Simulation summary

LaCo₂P₂ (lanthanum cobalt phosphide) in P4/nmm; r2SCAN; colour CIELAB (L*) 72; colour CIELAB (a*) 1; colour CIELAB (b*) 7; colour CIELAB (C*) 7
YAgZn11 in C2/m; r2SCAN; colour CIELAB (L*) 83; colour CIELAB (a*) 1; colour CIELAB (b*) -3; colour CIELAB (C*) 3
Nb3NiAl3Ge2 in P-62m; r2SCAN; colour CIELAB (L*) 76; colour CIELAB (a*) 2; colour CIELAB (b*) -2; colour CIELAB (C*) 2
Ho₄PdGa₁₂ intermetallic in Im3̄m; r2SCAN; colour CIELAB (L*) 83; colour CIELAB (a*) 1; colour CIELAB (b*) -2; colour CIELAB (C*) 2